DFT results

With r2SCAN+rVV10, we obtain for the etch step (*CH2)SiF3 + H2O(g) → *CH3 + SiF3(OH)(g) (H2O breaking the last Si-C back bond) on α-cristobalite SiO2(101) with 4.9 single silanols per nm² (1.63 nm² cell) (remark: this method missed its lab check on barriers) an activation barrier (from the adsorbed state) of 1.96 eV, a transition-state energy (relative to the separated reactants) of 1.35 eV and a reverse barrier (from the adsorbed products) of 2.69 eV.